{"compound": "BaSrCa2Zn4Ge4", "space_group": "C2/m, No. 12", "method": "DFT (PBEsol)", "heat of formation [eV atom⁻¹]": -0.5}
{"compound": "Ca2ScFe3O8", "space_group": "Cm", "method": "HSE06 hybrid DFT", "theoretical bandgap [eV]": 2.0}
{"compound": "KAlSeTe", "space_group": "Cc, No. 9", "method": "DFT-LDA", "remark": "doubtful: it includes the strain energy of another functional's geometry", "ΔE relative to the I212121 configuration [meV/atom]": -13.37}
{"compound": "FePt2Ga", "space_group": "I4/mmm, No. 139", "system": "+2% [001] uniaxial strain", "method": "PBEsol+SOC", "density of states N(E) averaged over approximately EF ± 0.2 eV [states/eV per atom]": 0.812, "highest spin moment of any atom [μB]": 2.890, "maximum absolute local orbital moment [μB]": 0.036}